Simulation summary

* LaNbC2 in P4/mmm: PBEsol frequency of the lowest Γ-point optical mode (negative values denote imaginary frequencies) -450.6 cm-1
* K2CaH2I2 in P4/mmm: SevenNet-0+D3(BJ) (machine-learned potential) frequency of the lowest Γ-point optical mode (negative values denote imaginary frequencies) 31.31 cm-1